Simulation summary

Calculations on H2O2 + Y(OH)2(OHf(OH)3)(H2O) = Hf(OH)3(OOH) + Y(OH)3(H2O) (aqueous, left to right) (1 M undissociated species in pure water, implicit solvent only) with DLPNO-CCSD(T)/CBS//B3LYP-D4 plus ωB97M-V/SMD solvation (remark: checked against only a few measurements) yield a reaction free energy at 25 °C of 11.9 kJ/mol.

With r²SCAN, we obtain for an O atom (bonded to 2 In and 2 Ga; to 1 In and 2 Ga without the defect; 3.93 Å from the defect) at an O vacancy (charge +2; the missing O was bonded to 3 In and 1 Ga; nearest metals In at 2.3 Å, In at 2.3 Å, Ga at 2.5 Å, In at 2.9 Å and Ga at 3.6 Å) in amorphous In-Ga mixed oxide with a molar In-to-Ga ratio of 1:2 (remark: such values missed their lab check; a learned potential made the glass; includes a lasting rearrangement of the glass) a ¹⁷O QCC (C_Q) of 2.80 MHz and an electric-field-gradient (EFG) asymmetry η of 0.45.

With HSE06 ΔSCF, we obtain for a Si atom (bonded to 1 O at 1.72 Å, 1 H at 1.73 Å and 3 Si at 2.32 to 2.36 Å; bonded to the added H; 1.2 Å into the Si from the interface) at interstitial H (charge -1; 2.6 Å into the Si from the interface) in a stack of SiO2-covered Si(110) (remark: atoms' shifts narrowly missed their lab check; one small model of the interface; the frozen core made Si's shifts 12% too large in test molecules) a Si 2p BE shift (zero at the mean line inside defect-free Si) of -0.26 eV.

Calculations on centrosymmetric tetragonal P42/nmc HfO2 with Se on 1.56% of the anion positions (supercell of Hf32O63Se, σ_ij = 0 for all components) with r²SCAN (remark: the same calculation in r2SCAN+rVV10 missed its lab check; the tetragonal cell is distorted, and is tetragonal only on average) yield a total energy difference with respect to the polar Pca2_1 polymorph of 60.1 meV per formula unit.

Calculations on a hafnium–fluorine defect pair (Hf_Y–F_O) in C-type Y2O3 (charge -1, spin 1/2, on the Y site with 6 O at a mean 2.28 Å, about C1 symmetry, nucleus: Hf with 5 O at 2.05 to 2.43 Å, part of the defect, 3.96 Å from the atom with the most spin) with HSE yield a N↑ − N↓ in the atom's Voronoi cell of 0.003 electrons and an atomic d spin population ρ_d (PAW sphere) of 0.002 electrons.

With r2SCAN+rVV10, we obtain for the reaction Si-O + H2 → Si-H + H-O of one molecule with one Si-O bond in non-crystalline La2Si2O7 (at one 1.59 Å bond chosen for a low-energy saddle point, where the Si under attack has 4 O neighbours and the leaving O has 1 Si and 2 La, its other bonds lying at 94° and 114° to this one) (remark: this method missed its lab check on reaction energies; a learned potential made the glass; other bonds change too; the search is unsure in glasses with a metal; the attacked bond doesn't fully break) an energy of reaction from the separated gas molecule and glass, negative when energetically favored of 0.91 eV.

With DD-r2SCAN, we obtain for C on O's site next to interstitial H in HfZrO4 (Pc) (on the O site with 2 Hf + 2 Zr neighbours at a mean 2.19 Å, net spin 1 μB at charge -2 and 0 μB at charge -3, in a metastable form at charge -2) (remark: one charge is never the lowest (negative U); the host also self-traps holes; from an extrapolated curve; such barriers missed their lab check, and real ones can be far lower) a classical thermal barrier for hole capture from the 1D configuration-coordinate model, starting charge state -3 of 1.83 eV.

Calculations on ZrO2 (polar orthorhombic Pca2₁) doped with Ga on 12.5% of the cation sublattice and charge-balanced by vacancies on 3.12% of O sites ((111) film, +2% biaxial strain, Zr28Ga4O62 SQS cell, homogeneous polarization switching via Pbcm with O crossing the cation planes) with r2SCAN+rVV10 (remark: the polar phase is strongly distorted; includes an atom's hop to another site) yield a volume per cation site at the transition state of 33.74 Å3 and a calculated band gap (at the transition state) of 4.09 eV.

Calculations on an ordered monolayer of the phosphonic acid C18H39O3P (R-PO(OH)2 → RPO3H* + H*, R = octadecyl, H* on a surface anion) on uncovered (110) surface of GeO2 with the rutile structure (coverage 4.2 molecules nm⁻², 3 per surface cell) with rev-vdW-DF2 (remark: this kind of calculation missed its lab check; sensitive to the slab's thickness; such changes were mostly too negative; not every molecule is bonded to the surface; protons moved, so the layer isn't quite the equation's product) yield a work function shift relative to the uncoated surface, from the vacuum potential step in the absence of band bending of -2.70 eV.

With r2SCAN+rVV10, we obtain for an orthorhombic (Pca2_1) ZrO2(001) ferroelectric capacitor with N-terminated MoN(0001) electrodes at zero bias (8-cation-layer monodomain film, abrupt interfaces, NiAs-type MoN electrodes strained to match, cubic fluorite as the polarization reference) (remark: the same calculation in HSE06 missed its lab check; the electrode is strained by up to 7.6%; an electrode reconstructed) a hole injection barrier at the electrode to which the polarization points of 1.05 eV.

With HISS, we obtain for an O vacancy with added H near the interface of amorphous La2O3 on amorphous SiO2 (0.3 Å into the amorphous SiO2 from interface 1) (remark: one site in one model; includes a wider rearrangement of the stack; its depth differs with its charge; not checked against measurements) an E_b(H) at E_F = E_C of a-La2O3 (vs. free H atom, E_b > 0 means bound) of 3.13 eV.

With LDA on r2SCAN+rVV10 geometries, we obtain for a ferroelectric o-phase (Pca21) HfO2 (111) layer between two grounded Ru (0001) contacts (6 cation planes thick, hcp Ru strained to fit the film, abrupt single-domain model, polarization counted from cubic fluorite, with 1/2 N added for each outermost cation at its top interface, at the bottom electrode) (remark: the same calculation in r2SCAN+rVV10 missed its lab check; includes any change in the interface's bonding) a ΔΦ_B for electrons (P away from electrode − P toward electrode) of -0.12 eV.

With r2SCAN ΔSCF on r2SCAN+rVV10 geometries, we obtain for a surface Al atom (bonded to 9 Al, and to O of the adsorbate; 0.2 Å above the adsorbate-free surface's top heavy atom; one of 2 alike) beside intact adsorbed hexafluoroacetylacetone (enol) on clean (111) surface of aluminum (coverage = 0.91/nm2) (remark: its lab check passed, but had no case like this) an Al 2p3/2 core-level binding energy relative to E_F (calibrated against one experimental peak) of 72.96 eV, an Al 2p3/2 chemical shift referenced to the substrate's own Al 2p3/2 line of 0.31 eV, an Al 2p3/2 BE shift from the substrate line (initial-state part only) of 0.15 eV and a core-hole screening contribution to the Al 2p3/2 BE shift relative to the substrate signal of 0.16 eV.

Calculations on manganese substituted for silicon at the (111) twin boundary in MnP-structured NiSi (with 0.88 solute atoms per square nanometre) with LDA (remark: the solute's site lies off the boundary plane) yield a Mn impurity moment of 3.40 Bohr magnetons.

Calculations on an ordered monolayer of the phosphonic acid C18H39O3P (R-PO(OH)2 → RPO3* + H2, R = octadecyl) on bare Pt(111) (4.28 molecules per nm², 2 per cell) with optB88-vdW on rev-vdW-DF2 geometries (remark: not checked against measurements; noisy by about 0.05 eV) yield a work function Φ of the uncoated substrate of 5.98 eV.

Calculations on RuAl(110) slab with Al/Ru termination and a CN adsorbate layer (slab cell with a surface area of 1.01 nm²) with RPBE//rev-vdW-DF2 (remark: not checked against measurements; lies above a mixture of thinner and denser layers in rev-vdW-DF2) yield an average formation energy ΔE_form per adsorbed species at 8.9 adsorbates/nm², with gaseous CH4, NH3 and H2 as references of 2.88 eV.

With r²SCAN, we obtain for Ge substituting for Al at the Σ5 (310)[001] symmetric tilt grain boundary in θ-CuAl2 (substituting for Al 2.2 Å from the boundary plane, one solute atom per 0.91 nm²) (remark: not checked against measurements) a segregation energy E_seg (zero: solute substituting in bulk CuAl2, negative: bound) of 0.04 eV.

Calculations on a strontium dopant on a gallium site (Sr_Ga) in α-Ga2O3 with HSE yield a nearest-neighbor Sr-O distance (charge state +3) of 2.27 Å, a Sr off-site displacement, q = +3 of 0.68 Å, a nearest-neighbor Sr-O distance (charge state +1) of 2.24 Å, a Sr off-site displacement, q = +1 of 0.55 Å, a nearest-neighbor Sr-O distance (charge state -1) of 2.20 Å and a Sr off-site displacement, q = -1 of 0.40 Å.

With r2SCAN with semicore states, we obtain for a Ga atom (bonded to 4 O at 1.81 to 1.88 Å) in In-Ga-Zn oxide (amorphous, 1:1:2 metal atomic ratio) (defect-free quenched configuration #8) (remark: such values missed their lab check; a learned potential made the glass) a NQCC C_Q for Ga-71 of -13.1 MHz.

With rev-vdW-DF2 on r2SCAN+rVV10 geometries, we obtain for an individual B atom on a defect-free, free-standing trigonal prismatic (1H) MoS2 monolayer (at the top of the permeation barrier) (remark: the top may be in a higher spin state; the top is a crossing of two spin states, not a saddle) a total spin moment M_s of 1 Bohr magnetons.

With ωB97X-D3(BJ), we obtain for gaseous AlH(OH)2 a dipole moment of 1.34 D.

Calculations on a free-standing 0.95 nm diameter [001] nanowire of Pt1 Si1 (Pnma, #62) (28 atoms/cell, cell formula Pt14Si14) with r²SCAN (remark: this method missed its lab check on elements' work functions; partly reconstructed from the ideal cut; counted from a Fermi level inside its gap) yield a workfunction ϕ of 4.67 eV.

Calculations on the hydrogen interstitial (H_i) in alpha-Ge (at the measured lattice, charge 0, spin 1/2, about D3d symmetry, nucleus: Ge with 1 H at 1.68 Å and 3 Ge at 2.41 to 2.42 Å, with the most spin, mean of 2 alike) with r2SCAN on HSE06 geometries (remark: this charge is never the stable one; probably depends on the cell's size) yield a N↑ − N↓ in the atom's Voronoi cell of 0.123 electrons.

With r2SCAN molecular dynamics, we obtain for the recoil ejection of HfF from the surface of hydroxylated m-HfO2 (-111) with 2.3/nm² terminal OH and 2.3/nm² bridging OH, subsequently modified by replacing OH with F (3.1/nm²) (20.18 eV outward normal kick, whole HfF moiety with shared ligands, anchored by 6 Hf-O and 1 F-Hf bonds, Hf 2.01 Å below the highest atom, 1.31 nm² cell, 0 K, 1 trajectory) (remark: may be off, as the trajectory didn't conserve energy well) a HfFO(OH) desorption angle, measured from the normal as it comes clear of 55 deg, an E_trans,∥(HfFO(OH)) on clearing the surface of 1.14 eV, a kinetic energy of the HfFO(OH) group about its centre of mass as it comes free of 2.00 eV, a slab kinetic energy as HfFO(OH) clears the surface of 3.79 eV and a maximum slab-atom displacement d_max as the HfFO(OH) clears the surface of 0.88 Å.